DFT results

Task: estimate the PET-OMat-S (machine-learned potential) result for Sn2Ag3Pd3 in R-3m, #166.
Answer: formation energy -0.26 eV per atom

Task: estimate the SevenNet-l3i5 (machine-learned potential) result for Ga2InSbN4 in P-42m, #111.
Answer: formation energy 0.01 eV per atom

Task: estimate the DFT (PBEsol) result for ordered Hg0.5Zn0.5O in P3m1, #156.
Answer: formation energy -0.80 eV per atom

Task: estimate the vdW-DF-cx result for RuCuAl4 in P4/mmm (remark: doubtful: it includes the strain energy of another functional's geometry).
Answer: formation energy -0.19 eV per atom

Task: estimate the DFT (PBEsol) result for IrVNbHfO8 in Pmmm, #47.
Answer: formation energy -2.31 eV per atom

Q: What does PET-OMAD-S (machine-learned potential) give for BiTlCs2Cl6 in Fm-3m, #225?
A: The formation energy is -1.46 eV per atom.

Q: What does PBE+D3(BJ) give for In2Ga3As3Bi2 in R3m, #160?
A: The formation energy is -0.02 eV per atom.

Q: What does DFT (PBEsol) give for ZrRuSr2O6 in I4/m, #87?
A: The formation energy is -2.67 eV per atom.

Task: estimate the PET-MAD-S 1.6 (machine-learned potential) result for ordered Ge0.75Sn0.25 in P-4m2, #115.
Answer: formation energy 0.04 eV per atom

Q: What does PET-MAD-S 1.6 (machine-learned potential) give for GeSi4C5 in R3m?
A: The formation energy is -0.19 eV per atom.

Task: estimate the DFT (PBEsol) result for W2NbC3 in P3m1, #156 (17% unlike-species pairs, P3m1 ordering).
Answer: formation energy 0.38 eV per atom

Q: What does DFT (PBE) give for Ni3AuInBi in P3m1 (remark: doubtful: it includes the strain energy of another functional's geometry)?
A: The formation energy is 0.08 eV per atom.